DFT (r2SCAN) predicts that Dion–Jacobson rubidium calcium tantalate (remark: has imaginary modes) has a most imaginary phonon frequency of -224 cm-1 and a highest phonon frequency of 1013 cm-1.
DFT-PBEsol predicts that MnNi5 (Cmmm) has a phonon-limited resistivity at 300 K of 6.2 μΩ cm.
DFT (r2SCAN) gives scheelite-type sodium pertechnetate (#88) a highest phonon frequency of 966 cm-1, a highest longitudinal phonon frequency at gamma of 966 cm-1, a mean phonon frequency of 366 cm-1, a Debye temperature of the mean phonon frequency of 702 K, a widest phonon gap of 480 cm-1 and a zero point energy of 68.0 meV/atom.
DFT (r2SCAN) predicts that Cu2SnS3 (Cc) has a mean phonon frequency (Cu) of 112 cm-1, a mean phonon frequency (Sn) of 133 cm-1 and a mean phonon frequency (S) of 257 cm-1.
DFT (r2SCAN) predicts that AgCu2VSe4 (P-42m) (at 600 K) has a lattice thermal conductivity of 1.5 W/(m K), an isotopically pure lattice thermal conductivity of 1.5 W/(m K), a lattice thermal conductivity in 100 nm grains of 1.0 W/(m K), a lattice thermal diffusivity of 0.90 mm²/s, an isochoric heat capacity of 1.70 MJ/(m³ K) and a heat capacity weighted anharmonic linewidth percent of frequency of 5.3.
DFT (r2SCAN) gives ZnPd2PtO6 (Cmmm) (at 300 K) a lattice thermal conductivity (a) of 17 W/(m K), a lattice thermal conductivity (b) of 15 W/(m K) and a lattice thermal conductivity (c) of 19 W/(m K).
DFT (r2SCAN) predicts that Ca4SiN4 (#14) (remark: without LO-TO splitting) has a highest zone-center phonon of 776 cm⁻¹.
Experimentally, HgSe (F-43m) has a linear thermal expansion coefficient of 5.5 10⁻⁶/K (300 K). Experimentally, HgSe (sphalerite, F-43m) has a linear thermal expansion coefficient of 5.46 10⁻⁶/K (300 K). r2SCAN+rVV10 gives cinnabar-type mercury selenide a thermal expansion at 300 K (a) of 17.6 ppm/K, a thermal expansion at 300 K (b) of 17.6 ppm/K and a thermal expansion at 300 K (c) of 21.0 ppm/K.
DFT (r2SCAN) predicts that LaMnSbO (P4/nmm) (at 300 K) has a lattice thermal conductivity within one 100 nm grain (a) of 5.2 W/(m K), a lattice thermal conductivity within one 100 nm grain (b) of 5.2 W/(m K) and a lattice thermal conductivity within one 100 nm grain (c) of 1.8 W/(m K).
r2SCAN+rVV10 gives VWSe2S2 (#187) a mean on site force constant (V) of 241 N/m, a mean on site force constant (W) of 408 N/m, a mean on site force constant (Se) of 155 N/m and a mean on site force constant (S) of 214 N/m.
r2SCAN+SOC predicts that holes in Ag2CdO4 (I41/a) (remark: The undoped crystal's own electrons and holes change the coefficient by 10 μV/K or more up to 10¹⁹ per cm³ at 900 K, and the second set's often at heavier doping and lower temperature too. Those values, of which some even have their sign reversed, hang on the gap, and on giving electrons and holes the same relaxation time. r2SCAN usually makes a gap too narrow. HSE06 gives these bands a gap of 2.15 eV; The holes are so heavy that they may hop rather than move in bands, which the calculation assumes) has a Seebeck coefficient at 300 K (doping 1e+18 per cm³) of 802 μV/K, a Seebeck coefficient at 300 K (doping 1e+19 per cm³) of 604 μV/K, a Seebeck coefficient at 300 K (doping 1e+20 per cm³) of 406 μV/K and a Seebeck coefficient at 300 K (doping 1e+21 per cm³) of 210 μV/K.
r2SCAN+U gives Sr3FeScO6 (#167) a mean phonon frequency (Sr) of 147 cm-1, a mean phonon frequency (Fe) of 256 cm-1, a mean phonon frequency (Sc) of 288 cm-1 and a mean phonon frequency (O) of 370 cm-1.